First-principles data

At the r²SCAN+rVV10 level, the band of the N-H stretch of NH bonded to C and Hf (one mode per cell) at the reacting site after the step O-HfCl3* + MeNH2 → O-HfCl2(NHMe)* + HCl (earlier: HfCl4 binds at O-H and loses Cl as HCl) on Q³ α-cristobalite SiO2(101) surface (4.9 SiOH nm⁻²) (simulation cell of 1.6 nm²) (remark: not checked against measurements; the product may have lower forms) shows an infrared intensity (per cell, field normal to the surface) of 4.3 km/mol.